DD-PBE0 run on oxygen vacancy in low-density amorphous InGaZnO4 (4.75 g/cm³), Fermi level at the conduction band minimum, against ½O2 (remark: a learned potential made the glass; not checked against measurements) finished: σ(E_f) over sites, q = +2 = 0.68 eV, σ(E_f) over sites, q = 0 = 0.53 eV